SnZn4Se5 (space group I-4m2) was studied in HSE06 hybrid DFT, where its theoretical minimum direct band gap equals 1.700 eV. ordered Mg0.6Zn0.4O (space group C2/m) (under biaxial strain of +1.5% in the (010) plane) was studied in DSH, where its theoretical minimum direct band gap equals 6.136 eV. Al2B3N5 (space group Imm2) (at 3 GPa) was studied in HSE06 hybrid DFT, where its theoretical minimum direct band gap equals 4.616 eV. Ba2CaB2O6 (space group R-3m) was studied in HSE06 hybrid DFT, where its theoretical minimum direct band gap equals 6.024 eV. ordered In0.75Ga0.25N (space group R3m) was studied in HISS, where its theoretical minimum direct band gap equals 1.497 eV. Within PBEsol+D3(BJ), ordered CdBe2S1.5Se1.5 (space group P3m1) is found to have a theoretical minimum direct band gap of 1.957 eV. Within HSEsol, ordered Mg0.4Cd0.6S0.8Se0.2 (space group Imm2) is found to have a theoretical minimum direct band gap of 2.491 eV. silicon(IV) sulfide (SiS2) (space group Pna2_1) (under biaxial strain of +0.75% in the (001) plane) was studied in TPSS, where its theoretical minimum direct band gap equals 3.506 eV. chalcopyrite zinc silicon nitride (at 1.5 GPa) was studied in DD-RSH-CAM, where its theoretical minimum direct band gap equals 5.560 eV. GeSiCSn (space group Cc) (at 2.5 GPa) was studied in HISS, where its theoretical minimum direct band gap equals 0.731 eV. PbZn3O4 (space group P-4m2) was studied in vdW-DF2, where its theoretical minimum direct band gap equals 0.830 eV. Within HSEsol+SOC, YScN2 (space group Cmmm) is found to have a theoretical minimum direct band gap of 1.061 eV.